Compound, Symmetry, Case, Method, Remark, Result
Li16Nb2N8O, R-3, "neutral N vacancy (site 1 of 2), 27-atom cell", DFT (r2SCAN), -, theoretical widest gap near the Fermi level 1.466 eV; theoretical gap between filled and empty levels 0.000 eV
GaAl2N3, "P-3m1, #164", "neutral interstitial N (N_i), supercell size: 24 atoms, reference: pure elements", DFT (LDA), -, formation energy 4.8 eV
Sn3GeO4, P21, -, rev-vdW-DF2, -, lattice constant a 3.864 Å; lattice constant b 11.78 Å; lattice constant c 6.410 Å; density 5.608 g/cm³; mean distance to the nearest neighbour 2.049 Å; β of the conventional cell 90.23 °
TaMo3S6Te2, "P-6m2, #187", "substitutional Bi impurity at the Te site (BiTe), 1-in-6 replacement", PBE+D3(BJ), -, substitution energy 0.8 eV
TaNbAsP, Imm2, "(100) surface, 6.7 Å film", DFT (LDA), -, surface energy 2.8 J/m²
Mn2Sb, P4/nmm, "(100) surface, 9.7 Å film", DFT-PBEsol, "not the ground state; doubtful: the cells may differ in a second way, such as a distortion that only some of them made, so their differences needn't come from the stated change", density of states within about 0.2 eV of the Fermi level 1.173 states/eV per atom; spin polarisation near the Fermi level 7.47 %; largest spin moment on one atom 3.562 μB
Ge4STeSe2, Pm, -, rev-vdW-DF2, -, formation energy -0.3 eV per atom
Au2BiSbTe4, "P1, #1", -, DFT-PBE, -, lattice constant a 4.690 Å; lattice constant b 7.699 Å; lattice constant c 14.68 Å
ordered LiBr0.5Cl0.5, "Imma, #74", "substitutional S impurity at the Br site (SBr) (site 1 of 2), 1-in-8 replacement", WC, -, net spin moment of the cell 1 μB; largest spin moment on one atom 0.707 μB
GeSi2N4, "Pm, #6", -, PBE+D3(BJ), -, theoretical widest gap near the Fermi level 3.736 eV; theoretical gap between filled and empty levels 3.736 eV
CuPt-ordered GaAlAs2, R3m, "neutral As vacancy (next to 3 Al and 1 Ga), 28-atom cell", PBE+D3, -, theoretical widest gap near the Fermi level 0.647 eV; theoretical gap between filled and empty levels 0.000 eV
ordered CdS0.5Se0.5(10-10) surface, "P63mc, #186", thickness t = 3.7 Å, DFT-PBEsol, -, ionization potential 5.6 eV
InAl2Sb3(11-20) surface, "P3m1, #156", thickness t = 6.6 Å, DFT-PBE, -, ionization potential 4.8 eV
alpha-cristobalite SiO2, P41212, "neutral Si vacancy, 24-atom cell, Si-rich", PET-OMat-S (machine-learned potential), -, formation energy 15.9 eV
Zn2HfO4, "I41/amd, #141", "substitutional P impurity at the O site (PO), 1-in-16 replacement", DFT (r2SCAN), doubtful, net spin moment of the cell 0.334 μB; largest spin moment on one atom 0.103 μB
BiSbSeTe2, "R3m, #160", -, PET-OMat-S+D3(BJ) (machine-learned potential), -, bulk modulus 44 GPa